First-principles data

We ran HSE06 on PbSnSe<sub>2</sub> [P4/nmm, no. 129] (remark: doubtful: the k-points may have missed a band edge, or a crossing of bands) and found that its calculated band gap is 0.17 eV.

We ran HSE06+D3 on a 2D sheet of ZnB2C8N8 (zinc tetracyanoborate) [P-3m1] (2L) and found that its calculated band gap is 6.52 eV.

We ran HSE06 on the (010) surface of YHOS [P21/m] (9.7 Å film) and found that its calculated band gap is 3.91 eV.

We ran rev-vdW-DF2 on MgLaPd [P-62m, no. 189] and found that its calculated band gap is 0.00 eV.

When the (010) surface plane of V<sub>3</sub>Mo<sub>2</sub>Ru [Cmmm, no. 65] (12.8 Å film) is calculated with r²SCAN+D3(BJ)-ATM, the calculated band gap is 0.00 eV.

When the (110) surface of Sc2FePt [P4/mmm] (9.0 Å film) is calculated with r²SCAN+rVV10, the calculated band gap is 0.00 eV.

We ran r2SCAN on the (010) surface plane of Y<sub>6</sub>C<sub>2</sub>N [C2/m, no. 12] (3.5 Å film) and found that its calculated band gap is 0.00 eV.

When TaCo [P6<sub>3</sub>/mmc, no. 194] is calculated with PBEsol+DMFT, the calculated band gap is 0.00 eV.

We ran HSE06+D3(BJ) on HfZr<sub>2</sub>S<sub>2</sub>Te<sub>4</sub> [Cm, no. 8] and found that its calculated band gap is 0.00 eV.

We ran revTPSS on the (001) surface of TiSiO4 [P-421m] (5.7 Å film) and found that its calculated band gap is 2.84 eV.

We ran HSE06+D3(BJ) on a sheet of CuSe2Cl [P21/c] (5 layers) and found that its calculated band gap is 1.57 eV. Measurements on bulk CuSe2Cl (P21/c) find an optical gap of 1.6 eV (single crystal, 298 K, spectral reflectance).

We ran HSEsol on the (110) surface plane of ZrTi<sub>2</sub>Mn [P4/mmm, no. 123] (8.5 Å film) and found that its calculated band gap is 0.00 eV.

We ran HSE06 on a (110)-oriented film of Sr<sub>4</sub>Mg<sub>3</sub>Ag (about 11 Å thick (on the ordered crystal's own axes), with Ca for the outermost Sr) and found that its calculated band gap is 0.00 eV.

When the (001) surface plane of KGa [Pnma, no. 62] (12.7 Å film) is calculated with HSE06, the calculated band gap is 0.00 eV.

We ran SOGGA on Nb<sub>4</sub>CuNiAl<sub>6</sub> [P2/m, no. 10] and found that its calculated band gap is 0.00 eV.

When the (110) surface plane of CrFeSi [F-43m, no. 216] (9.4 Å film) is calculated with HSE06, the calculated band gap is 0.00 eV.

We ran HSE06 on the (010) surface plane of YPdGa<sub>2</sub> [Cmcm, no. 63] (15.0 Å film) and found that its calculated band gap is 0.00 eV.

When the (10-10) surface plane of K<sub>2</sub>NaBi [P6<sub>3</sub>/mmc, no. 194] (14.8 Å film) is calculated with HSE06, the calculated band gap is 0.00 eV.

We ran HISS on PdCo<sub>2</sub>NiGe<sub>2</sub> [P3m1, no. 156] and found that its calculated band gap is 0.00 eV.

When the (010) surface plane of ordered Mg<sub>0.5</sub>Zn<sub>0.5</sub>Te [Pna2<sub>1</sub>, no. 33] (8.9 Å film) is calculated with PBEsol+D3(BJ), the calculated band gap is 2.61 eV.

When Hf<sub>3</sub>Co<sub>2</sub>Zn<sub>3</sub> [P-62m, no. 189] is calculated with HSE06, the calculated band gap is 0.00 eV.

When the (001) surface plane of FeCo<sub>4</sub>Ni<sub>7</sub> [P-1, no. 2] (12.0 Å film) is calculated with HSE03, the calculated band gap is 0.00 eV.

We ran HSE06 on the (100) surface of SrRuFeGe2 [I-4m2] (8.2 Å thick film) and found that its calculated band gap is 0.00 eV.

We ran r2SCAN on a 2D sheet of niobium(IV) telluride (NbTe<sub>2</sub>) [P6<sub>3</sub>/mmc, no. 194] (1 layer) and found that its calculated band gap is 0.00 eV. As measured, bulk NbTe2 (C2/m) has a band gap of 0 eV (a metal, no gap).